Calculated properties

titanium disilicide (TiSi2) [Cmcm], S_i, in 1 bar H2S + 1 bar H2, provided no compound precipitates
functional: r2SCAN+rVV10 on rescaled r2SCAN geometries
remark: not checked against measurements
log10 of the solubility in S atoms per host atom (100 °C): -69.8
log10 of the solubility in S atoms per host atom (400 °C): -39.8
log10 of the solubility in S atoms per host atom (800 °C): -25.9

VSi2 [P6222], interstitial S, under 1 bar of S2, if no compound forms
functional: r2SCAN
remark: not checked against measurements
log10 of the solubility in S atoms per host atom (100 °C): -70.3
log10 of the solubility in S atoms per host atom (400 °C): -41.4
log10 of the solubility in S atoms per host atom (800 °C): -28.0

tantalum metal (Ta) [P42/mnm], S_i, in equilibrium with S2 at 1 bar, compound phases excluded
functional: PBEsol on rescaled r2SCAN geometries
remark: not checked against measurements; beyond the dilute limit, so only a formal value
log10 of the solubility in S atoms per host atom (100 °C): 13.5
log10 of the solubility in S atoms per host atom (400 °C): 4.9
log10 of the solubility in S atoms per host atom (800 °C): 1.0